Computed values

- O at the asymmetric 52.2° grain boundary (3 -4 0)/(2 -11 10) (Σ75) in bcc Mo, lowest arrangement found, 5.37 solute atoms per nm²: RPBE (remark: not checked against measurements; a lower structure may exist) average E_seg per solute atom with respect to the preferred site in bulk Mo, negative if bound -2.61 eV